* Ga-Zn-O in the amorphous phase (Ga:Zn at. ratio 2:1), O atom (bonded to 3 Ga and 1 Zn; to 2 Ga and 1 Zn without the defect; 3.02 Å from the defect) at an O vacancy holding one H (charge -1; as H on metal; the missing O was bonded to 3 Ga; nearest metals Ga at 1.4 Å, Ga at 1.6 Å, Ga at 2.2 Å, Ga at 3.4 Å and Zn at 3.4 Å): HSE06 on r2SCAN geometries (remark: such values missed their lab check; a learned potential made the glass; metals trap two of the electrons, and in HSE06 such forms are almost never as stable as charge +1; the sign means little, as η is near 1) ¹⁷O quadrupole coupling constant (C_Q) -3.28 MHz
* amorphous 2:1:1 indium-gallium-zinc oxide, O atom (bonded to 2 In and 2 Zn; 3.89 Å from the defect) at an O vacancy holding two H (charge +2; as one H on metal and a hydroxyl; the missing O was bonded to 4 In; nearest metals In at 2.0 Å, In at 2.3 Å, In at 2.4 Å, In at 2.7 Å and In at 3.6 Å): HSE06 on r2SCAN geometries (remark: such values missed their lab check; a learned potential made the glass) ¹⁷O quadrupole coupling constant (C_Q) 1.86 MHz
* amorphous 4:2:3 indium-gallium-zinc oxide, O atom (bonded to 2 Ga and 1 Zn; to 1 In, 2 Ga and 1 Zn without the defect; 2.19 Å from the defect) at an O vacancy (charge +2; the missing O was bonded to 1 In, 2 Ga and 1 Zn; nearest metals In at 2.2 Å, Ga at 2.2 Å, Ga at 2.4 Å, Zn at 3.1 Å and Ga at 3.2 Å): r2SCAN (remark: such values missed their lab check; a learned potential made the glass; the structure isn't a minimum in HSE06) ¹⁷O quadrupole coupling constant (C_Q) 5.12 MHz, quadrupole asymmetry parameter η 0.76
* In-Zn-O in the amorphous phase (In:Zn at. ratio 1:3), O atom (bonded to 2 In and 2 Zn; 3.21 Å from the defect) at an O vacancy (charge 0; the missing O was bonded to 2 In and 2 Zn; nearest metals Zn at 1.6 Å, Zn at 1.8 Å, In at 1.9 Å, In at 2.8 Å and Zn at 2.9 Å): LAK on r2SCAN geometries (remark: such values missed their lab check; a learned potential made the glass) ¹⁷O quadrupole coupling constant (C_Q) -2.19 MHz
* amorphous 1:1:4 indium-gallium-zinc oxide, O atom (bonded to 1 Ga and 3 Zn; 3.88 Å from the defect) at interstitial H (charge +1; as a hydroxyl; nearest metals Zn at 2.3 Å, Ga at 2.5 Å, Zn at 2.5 Å, In at 2.6 Å and Zn at 2.9 Å): LAK on r2SCAN geometries (remark: such values missed their lab check; a learned potential made the glass; includes a lasting rearrangement of the glass) ¹⁷O quadrupole coupling constant (C_Q) -2.85 MHz
* amorphous 1:3:2 indium-gallium-zinc oxide, O atom (bonded to 2 Ga and 1 Zn; 2.85 Å from the defect) at an O vacancy holding one H (charge -1; as H on metal; the missing O was bonded to 3 Ga; nearest metals Ga at 1.6 Å, Ga at 1.8 Å, Ga at 2.1 Å, Ga at 3.4 Å and Ga at 3.6 Å): LAK on r2SCAN geometries (remark: such values missed their lab check; a learned potential made the glass; metals trap two of the electrons, and in HSE06 such forms are almost never as stable as charge +1) ¹⁷O quadrupole coupling constant (C_Q) 4.28 MHz
* amorphous 2:1:2 indium-gallium-zinc oxide, O atom (bonded to 1 In and 3 Zn at 1.95 to 2.40 Å), non-defective cell, melt-quench realization 2: r2SCAN with semicore states (remark: such values missed their lab check; a learned potential made the glass) ¹⁷O quadrupole coupling constant (C_Q) 2.57 MHz
* In-Ga-O in the amorphous phase (In:Ga at. ratio 1:2), O atom (neighbours Ga at 1.85 Å (which has 5 O), Ga at 1.93 Å (4 O), In at 2.09 Å (6 O); 3.81 Å from the defect) at interstitial H (charge -1; as H on metal; nearest metals In at 1.8 Å, Ga at 1.9 Å, Ga at 3.2 Å, In at 3.3 Å and Ga at 3.7 Å): LAK on r2SCAN geometries (remark: such values missed their lab check; a learned potential made the glass; usually not the lowest form at this charge) ¹⁷O quadrupole coupling constant (C_Q) 5.64 MHz, quadrupole asymmetry parameter η 0.37
* amorphous 5:1:3 indium-gallium-zinc oxide, O atom (bonded to 3 In and 2 Zn at 2.01 to 2.61 Å), non-defective cell, melt-quench realization 2: LAK on r2SCAN geometries (remark: such values missed their lab check; a learned potential made the glass) ¹⁷O quadrupole coupling constant (C_Q) 3.34 MHz
* low-density amorphous InGaZnO₄ (5.24 g/cm³), O atom (bonded to 1 In, 1 Ga and 2 Zn; 3.01 Å from the defect) at interstitial H (charge -1; as a hydroxyl; nearest metals Zn at 2.4 Å, In at 2.6 Å, In at 3.0 Å, Ga at 3.2 Å and Ga at 3.2 Å): r2SCAN (remark: such values missed their lab check; a learned potential made the glass; metals trap two of the electrons, and in HSE06 such forms are almost never as stable as charge +1; includes a lasting rearrangement of the glass; the sign means little, as η is near 1) ¹⁷O quadrupole coupling constant (C_Q) -2.52 MHz, quadrupole asymmetry parameter η 0.97
* In-Ga-O in the amorphous phase (In:Ga at. ratio 2:1), O atom (bonded to 2 In and 1 Ga at 1.91 to 2.19 Å), non-defective cell, melt-quench realization 1: HSE06 on r2SCAN geometries (remark: such values missed their lab check; a learned potential made the glass) ¹⁷O quadrupole coupling constant (C_Q) 4.75 MHz
* amorphous In-Ga-Zn oxide (In:Ga:Zn = 3:1:1), O atom (bonded to 3 In at 2.08 to 2.16 Å), defect-free, quenched sample 3: r2SCAN with semicore states (remark: such values missed their lab check; a learned potential made the glass) ¹⁷O quadrupole coupling constant (C_Q) 5.25 MHz
* amorphous In2O3, O atom (bonded to 4 In at 2.06 to 2.22 Å), defect-free, quenched sample 2: r2SCAN (remark: such values missed their lab check; a learned potential made the glass) ¹⁷O quadrupole coupling constant (C_Q) -2.57 MHz, quadrupole asymmetry parameter η 0.25
* amorphous In-Ga-Zn oxide (In:Ga:Zn = 3:1:2), O atom (bonded to 2 In and 1 Ga; 2.72 Å from the defect) at an O vacancy holding two H (charge 0; as two H on metals; the missing O was bonded to 2 In and 1 Ga; nearest metals Ga at 1.8 Å, In at 2.1 Å, In at 2.4 Å, Ga at 3.4 Å and Zn at 3.5 Å): LAK on r2SCAN geometries (remark: such values missed their lab check; a learned potential made the glass) ¹⁷O quadrupole coupling constant (C_Q) 2.65 MHz
* In-Ga-O in the amorphous phase (In:Ga at. ratio 1:1), O atom (bonded to 1 In and 2 Ga; 3.12 Å from the defect) at an O vacancy (charge 0; the missing O was bonded to 2 In and 1 Ga; nearest metals Ga at 1.5 Å, In at 1.7 Å, In at 2.7 Å, Ga at 3.1 Å and Ga at 3.2 Å): r2SCAN (remark: such values missed their lab check; a learned potential made the glass) ¹⁷O quadrupole coupling constant (C_Q) 4.70 MHz, quadrupole asymmetry parameter η 0.31
* amorphous 1:1:2 indium-gallium-zinc oxide, O atom (bonded to 2 In and 2 Zn at 2.05 to 2.35 Å), non-defective cell, melt-quench realization 6: r2SCAN (remark: such values missed their lab check; a learned potential made the glass) ¹⁷O quadrupole coupling constant (C_Q) -4.01 MHz, quadrupole asymmetry parameter η 0.24
* In-Ga-O in the amorphous phase (In:Ga at. ratio 1:5), O atom (bonded to 3 Ga; 2.89 Å from the defect) at interstitial H (charge -1; as a hydroxyl; nearest metals Ga at 2.5 Å, Ga at 2.5 Å, Ga at 2.7 Å, Ga at 3.0 Å and Ga at 3.1 Å): LAK on r2SCAN geometries (remark: such values missed their lab check; a learned potential made the glass; metals trap two of the electrons, and in HSE06 such forms are almost never as stable as charge +1; includes a lasting rearrangement of the glass) ¹⁷O quadrupole coupling constant (C_Q) 6.26 MHz
* amorphous 1:2:1 indium-gallium-zinc oxide, O atom (bonded to 2 Ga and 1 Zn; 3.64 Å from the defect) at interstitial H (charge -1; as H on metal; nearest metals Zn at 1.5 Å, Ga at 2.1 Å, In at 3.3 Å, Zn at 3.4 Å and Ga at 3.5 Å): r2SCAN (remark: such values missed their lab check; a learned potential made the glass; usually not the lowest form at this charge; includes a lasting rearrangement of the glass) ¹⁷O quadrupole coupling constant (C_Q) 5.83 MHz, quadrupole asymmetry parameter η 0.38
* amorphous In-Zn oxide (In:Zn = 5:1), O atom (bonded to 3 In; 3.39 Å from the defect) at interstitial H (charge -1; as a hydroxyl; nearest metals Zn at 2.1 Å, In at 2.5 Å, In at 2.5 Å, In at 2.6 Å and In at 3.2 Å): HSE06 on r2SCAN geometries (remark: such values missed their lab check; a learned potential made the glass; it may ionize in a larger cell; metals trap two of the electrons, and in HSE06 such forms are almost never as stable as charge +1) ¹⁷O quadrupole coupling constant (C_Q) 3.12 MHz
* amorphous In-Zn oxide (In:Zn = 2:1), O atom (bonded to 4 In; 3.71 Å from the defect) at interstitial H (charge +1; as a hydroxyl; nearest metals In at 2.4 Å, In at 2.7 Å, In at 2.8 Å, In at 2.9 Å and In at 3.3 Å): LAK on r2SCAN geometries (remark: such values missed their lab check; a learned potential made the glass) ¹⁷O quadrupole coupling constant (C_Q) -2.68 MHz
* amorphous In-Ga-Zn oxide (In:Ga:Zn = 1:4:1), O atom (bonded to 1 In and 2 Ga; 2.15 Å from the defect) at interstitial H (charge -1; as a hydroxyl; nearest metals Ga at 2.4 Å, Ga at 2.4 Å, Ga at 2.5 Å, In at 2.7 Å and In at 2.9 Å): HSE06 on r2SCAN geometries (remark: such values missed their lab check; a learned potential made the glass; metals trap two of the electrons, and in HSE06 such forms are almost never as stable as charge +1; includes a lasting rearrangement of the glass) ¹⁷O quadrupole coupling constant (C_Q) 6.33 MHz
* amorphous 5:1:6 indium-gallium-zinc oxide, O atom (bonded to 1 In and 3 Zn; 3.69 Å from the defect) at an O vacancy holding one H (charge -1; as H on metal; the missing O was bonded to 2 In and 2 Zn; nearest metals In at 1.6 Å, In at 1.9 Å, In at 2.5 Å, Zn at 2.5 Å and Zn at 2.8 Å): r2SCAN (remark: such values missed their lab check; a learned potential made the glass; it may ionize in a larger cell; metals trap two of the electrons, and in HSE06 such forms are almost never as stable as charge +1; includes a lasting rearrangement of the glass; the sign means little, as η is near 1) ¹⁷O quadrupole coupling constant (C_Q) -1.92 MHz, quadrupole asymmetry parameter η 0.99
* amorphous 3:2:1 indium-gallium-zinc oxide, O atom (neighbours Ga at 1.84 Å (which has 4 O), Ga at 2.10 Å (5 O), In at 2.26 Å (5 O), In at 2.43 Å (6 O); 3.83 Å from the defect) at an O vacancy holding one H (charge +1; as H on metal; the missing O was bonded to 2 In and 1 Zn; nearest metals In at 1.9 Å, Zn at 2.3 Å, In at 2.6 Å, Ga at 2.9 Å and Ga at 3.3 Å): LAK on r2SCAN geometries (remark: such values missed their lab check; a learned potential made the glass; includes a lasting rearrangement of the glass) ¹⁷O quadrupole coupling constant (C_Q) 1.48 MHz, quadrupole asymmetry parameter η 0.50
* amorphous 10:1:1 indium-gallium-zinc oxide, O atom (bonded to 3 In and 1 Zn; 3.05 Å from the defect) at an O vacancy holding one H (charge -1; as H on metal; the missing O was bonded to 3 In; nearest metals Ga at 1.6 Å, In at 2.1 Å, In at 2.1 Å, In at 2.2 Å and In at 3.9 Å): r2SCAN (remark: such values missed their lab check; a learned potential made the glass; it may ionize in a larger cell; metals trap two of the electrons, and in HSE06 such forms are almost never as stable as charge +1) ¹⁷O quadrupole coupling constant (C_Q) 2.21 MHz, quadrupole asymmetry parameter η 0.37
* amorphous 4:1:1 indium-gallium-zinc oxide, O atom (bonded to 2 Ga and 1 Zn; 2.53 Å from the defect) at an O vacancy holding one H (charge +1; as H on metal; the missing O was bonded to 3 In and 1 Ga; nearest metals In at 2.1 Å, Ga at 2.2 Å, In at 2.3 Å, In at 2.7 Å and Zn at 3.0 Å): r2SCAN (remark: such values missed their lab check; a learned potential made the glass) ¹⁷O quadrupole coupling constant (C_Q) 4.79 MHz, quadrupole asymmetry parameter η 0.47
* amorphous 2:2:1 indium-gallium-zinc oxide, O atom (bonded to 2 Ga and 1 Zn; 2.99 Å from the defect) at interstitial H (charge -1; as H on metal; nearest metals In at 1.8 Å, Ga at 1.9 Å, Zn at 3.3 Å, In at 3.4 Å and In at 3.4 Å): r2SCAN (remark: such values missed their lab check; a learned potential made the glass; usually not the lowest form at this charge; includes a lasting rearrangement of the glass) ¹⁷O quadrupole coupling constant (C_Q) 5.30 MHz, quadrupole asymmetry parameter η 0.58